First-principles data

Crystal; Space group; Case; Theory; Remark; Result; experiment
WNbSi4; C2/m, no. 12; -; DFT-PBEsol; -; density of electronic states g(E) within roughly 0.2 eV on either side of the Fermi level 0.265 states/eV per atom; -
SiGe; Pmc21; neutral Ge-on-Si antisite (next to 3 Ge and 1 Si), 24-atom cell; GFN1-xTB (tight binding); -; "calculated largest energy gap near the Fermi level 0.278 eV; calculated HOMO-LUMO gap 0.278 eV"; Si0.5Ge0.5 (alloy, amorphous): optical gap = 1.43 eV (film, hydrogenated a-Si,Ge:H, about 50 at.% Ge, magnetron sputtered, Tauc plot)
ordered RbCd0.5Hg0.5F3; Fm-3m, no. 225; -; DFT-PBE; -; "volumetric mass density 5.220 g/cc; mean NN distance 2.448 Å; lattice parameter along the a axis 9.129 Å; average distance from Cd to its 6 nearest neighbors 2.244 Å; average distance from Hg to its 6 nearest neighbors 2.321 Å"; -
Bi2SbAsSe3Te3; Pm, no. 6; -; PET-OMAD-S+D3(BJ) (machine-learned potential); -; volume 27.0 Å^3/atom; -
InGaAlP3; P3m1; -; PBE+D3(BJ); doubtful: it includes the strain energy of another functional's geometry; formation energy per atom -0.37 eV per atom; -
(010) SiO2 surface; Pna21, no. 33; 7.1 Å thick layer; DFT-PBE; -; electron affinity 4.45 eV; SiO2 (amorphous): electron affinity = 0.9 eV (298 K)
(11-20) CuSrSb surface; P63/mmc, no. 194; 8.9 Å thick layer; DFT-PBEsol; -; "mean NN distance 2.727 Å; separation of the film's two opposite outermost atomic planes 6.907 Å; smallest interatomic separation 2.477 Å"; -
WMoSi4; -; (100) film, about 8 Å thick ({001} on the underlying tetragonal axes), with As for the outermost Si; DFT (LDA); -; E_vac − E_F 4.90 eV; -
Al3GaSb3Bi; Pmm2, no. 25; -; DFT-PBEsol; -; "lattice parameter along the a axis 4.382 Å; lattice constant b 8.767 Å; lattice constant c 6.172 Å"; -
Ca2F3Cl; R3m, no. 160; -; PET-MAD-S 1.6 (machine-learned potential); -; formation energy per atom -3.85 eV per atom; -
ordered Sn0.25Ge0.25Si0.5O2; P1, no. 1; -; BLYP; -; CBM effective mass 0.67 m0; -
Mg2Zn; I4/mmm; (101) surface, 12.4 Å film; DFT-PBE; -; E_surf 0.82 J m⁻²; -
PbAl2GeI2; P3m1, no. 156; sheet, 1 ML; PBE+D3; -; calculated bandgap 0.00 eV; -
wurtzite BP; P63mc; neutral H interstitial, 72-atom cell, P-rich; DFT-r2SCAN; doubtful: it includes the strain energy of another functional's geometry; ΔE_f 2.90 eV; -
(110) ordered RbCl0.5I0.5 surface; P4/mmm, no. 123; 5.8 Å thick layer; DFT-PBEsol; -; E_surf 0.14 J m⁻²; -
β-MoSi2; P6222; (0001) surface, 4.4 Å film; DFT-PBE; -; E_surf 2.04 J m⁻²; -
(001) ordered W0.5Mo0.5 surface; P21/m, no. 11; 15.6 Å thick layer; AM05; -; E_vac − E_F 3.70 eV; -
(100) Nb2GeSe surface; Imm2, no. 44; 5.2 Å thick layer; PBE+SOC; -; E_vac − E_F 4.23 eV; -
(010) Zr3Hf3SiC2N3 surface; Cm, no. 8; 15.0 Å thick layer; DFT-PBEsol; -; density of electronic states g(E) within roughly 0.2 eV on either side of the Fermi level 0.318 states/eV per atom; -
(10-11) GeSb2Se4 surface; R-3m, no. 166; 3.5 Å thick layer; DFT (LDA); -; density of electronic states g(E) within roughly 0.2 eV on either side of the Fermi level 0.386 states/eV per atom; -
Ni2ZnPt3; C2/m, no. 12; -; DFT-PBE; -; "density of electronic states g(E) within roughly 0.4 eV on either side of the Fermi level 1.148 states/eV per atom; near-E_F spin polarization -37.09 %; maximum local spin moment 0.624 μ_B; enthalpy of mixing ΔH_mix from the P4/mmm end members PtZn and PtNi 14.48 meV/atom"; -
MoO3-II; P21/m; sheet, 2 layers; vdW-DF-cx; -; ionisation energy 8.28 eV; MoO3 (Pnma): ionisation energy = 9.5 eV
rhombohedral B4C; -; neutral B vacancy (V_B) (next to 6 B), C-rich case, periodic cell with 30 atoms; DFT-PBE; doubtful: it includes the strain energy of another functional's geometry; ΔE_f 4.92 eV; -
(11-20) Zn2EuP2 surface; P-3m1, no. 164; 8.0 Å thick layer; DFT-PBEsol; -; E_surf 0.91 J m⁻²; -